Computed values

crystal & space group & case & theory & remark & result \\
\hline
step in which adsorbed H$_{2}$O$_{2}$ and adsorbed Cl react to give adsorbed OOH and adsorbed HCl on Ir(111) & - & - & RPBE//rev-vdW-DF2 & not checked against measurements & reaction energy E$_{rxn}$, non-interacting separate adsorbates 0.96 eV \\
cubic zinc monosulfide & F$\bar{4}$3m & antiphase boundary with (110) as its boundary plane, translated parallel to the fault from the ideal position, stretched 3% perpendicular to it at constant stress, mechanical work included & LDA on r²SCAN geometries & not checked against measurements & fault energy per unit area 2348 mJ/m² \\
monoclinic ordered Sc$_{0.125}$Al$_{0.875}$N & Cm & In-on-Sc substitution, alloy with ordered site occupancies & DD-RSH-CAM & this charge state isn't settled & shortest In–N bond length, q = +1 2.04 angstrom; In displacement from the ideal lattice site, charge state +1 0.07 angstrom; shortest In–N bond length, q = 0 2.08 angstrom; In displacement from the ideal lattice site, charge state 0 0.04 angstrom \\
α-aluminum(III) oxide & R$\bar{3}$c & C in an interstitial position, charge +3, spin 1/2, about C1 symmetry, nucleus: O with 4 Al at 1.86 to 1.98 Å, 2.44 Å from the atom with the most spin & HSE06 & a lower, rearranged state exists & isotropic hyperfine parameter a for ¹⁷O -15.6 MHz; uniaxial hyperfine constant b of the oxygen-17 nucleus (A∥ = a + 2b) -6.71 MHz; ¹⁷O nuclear quadrupole coupling e²Qq/h 2.63 MHz; η$_{EFG}$ 0.36; spin density integrated over the atom's Voronoi cell 0.038 electrons; s-orbital spin population in the atom's PAW sphere 0.002 electrons \\
amorphous HfO$_{2}$ with an initial OH coverage of 6.7 nm⁻², after substitution of 3.3 OH/nm² by F & - & reaction OH(surface) + HF(g) → F(surface) + H2O(g), in-plane supercell area: 1.20 nm2 & rev-vdW-DF2//r²SCAN+rVV10 & not checked against measurements; a rebuilt layer, which a real surface needn't reach; one patch of a glass that a learned potential made & integral reaction energy at this coverage, averaged from zero coverage -0.50 eV; mean reaction energy between 1.7 nm⁻² and this coverage -0.42 eV \\
hydroxylated m-ZrO$_{2}$($\bar{1}$11) slab carrying 4.5 bridging OH per nm² & - & reaction O-[C4H12NSi]* + Zr(NMe2)4 → O-Zr(NMe2)3* + [C4H12NSi]NMe2* (Zr(NMe2)4 = tetrakis(dimethylamido)zirconium) at a full inhibitor layer of bis(dimethylamino)dimethylsilane (bound by SiMe2(NMe2)2 + H* → SiC4H12N* + C2H7N; 2.3 per nm²), in-plane cell area 1.33 nm², pressure of the gas 10 Pa & transition-state theory on ωB97M-V//r²SCAN+rVV10 & not checked against measurements; from a constrained structure, not a true saddle; the final products' energy is unknown; the reference layer relaxed to a lower form; with estimated vibrations & log₁₀ of the net reaction rate per surface site (s⁻¹) at 150 °C, side reactions ignored -44.5; log₁₀ of the net reaction rate per surface site (s⁻¹) at 250 °C, side reactions ignored -37.6; log₁₀ of the net reaction rate per surface site (s⁻¹) at 350 °C, side reactions ignored -32.9 \\
bare Ru(0001) & - & reaction [C4H10O3P]H* + MoCl5 → [C4H10O3P]MoCl4* + HCl at a full inhibitor layer of butylphosphonic acid (bound by BuPO3H2 → PC4H10O3* + ½ H2; 5.7 per nm²), 1.57 nm² cell & optB88-vdW//r²SCAN+rVV10 & not checked against measurements; from a constrained structure, not a true saddle; the adsorbed precursor is ionized, so this holds only at about one per cell; the reference layer relaxed to a lower form & activation energy from the adsorbed state 4.31 eV \\
amorphous InGaZnO$_{4}$ with 6.9 OH groups/nm² & - & Si atom (bonded to 3 H and N, and to O of the surface) of intact adsorbed SiH3(NMe2), adsorption density 0.86 nm⁻² & HSE06 ΔSCF on r²SCAN+rVV10 geometries & not checked against measurements; one small patch, and a learned potential made the glass; the surface is metastable, as it has a lower form; partly dissociated, with a bond stretched by over 18% & core-level Si 2p3/2 binding-energy shift (relative to Si bonded to 3 H and N in gaseous SiH3(NMe2)) -0.83 eV \\